| Compound | Space group | System | Functional | Remark | Result |
|---|---|---|---|---|---|
| In-Ta co-doped m-HfO₂ (P21/c), 3.12 cat% In and 3.12 cat% Ta | - | no applied stress, one SQS realization with cell contents Hf₃₀InTaO₆₄ | HSE06 on r2SCAN+rVV10 geometries | not checked against measurements | theoretical band gap (counting any defect levels) 5.3 eV |
| HZO | Pc | Brᵢ center, atomically ordered alloy, minimum-energy site along the migration pathway | r2SCAN | a rival form or path lies close; not checked against measurements | relaxation volume (charge +1, Fermi level at the valence band top) 18.9 Å³; relaxation volume (charge +1, Fermi level at the conduction band bottom) 21.0 Å³ |